Calculated properties

bare Cu(111) versus amorphous HfO2 with 6.7 OH per nm², initial uptake of HfCl4 after the inhibitor diethyl sulfide (100 Pa; a layer with a one-molecule gap in each cell wherever it stays), precursor at 10 Pa / transition-state theory on r²SCAN+rVV10 (no better than guessing on published processes) (remark: this method missed its lab check on sticking probabilities; first steps on ideal surfaces, not a film's selectivity; one patch of a glass that a learned potential made; the limits are for a further step that takes 1 s or no time; this approach missed its lab check on selectivity; uptake on Cu(111) is rough; uptake on HfO2 may be too high) / lower estimate of log10 of the relative uptake rate, Cu(111) vs. HfO2, at T = 150 °C -3.0 / lower estimate of log10 of the relative uptake rate, Cu(111) vs. HfO2, at T = 250 °C -2.2 / lower estimate of log10 of the relative uptake rate, Cu(111) vs. HfO2, at T = 350 °C -7.2 / orders of magnitude by which uptake on Cu(111) is faster than on HfO2 at 150 °C, upper limit 0.0 / orders of magnitude by which uptake on Cu(111) is faster than on HfO2 at 250 °C, upper limit 0.0 / orders of magnitude by which uptake on Cu(111) is faster than on HfO2 at 350 °C, upper limit 0.0